First-principles data

orthorhombic Ag$_{2}$O$_{3}$ (space group Fdd2), -3% equibiaxial strain in (100), other strain components zero / HSE / lowest optical phonon at the zone centre (negative if imaginary) 117.7 cm⁻¹
trigonal ordered Zn$_{0.5}$Hg$_{0.5}$Te (space group P3m1), biaxial ε$_{∥}$ = -3%, (11-20) plane / M08-SO / theoretical smallest direct gap 2.268 eV
tetragonal BeHg$_{2}$MgTe$_{4}$ (space group I-4) / HSE / theoretical smallest direct gap 1.616 eV
monoclinic AlGa$_{2}$O$_{7}$Sb (space group Cm) / r²SCAN / static dielectric constant 11.4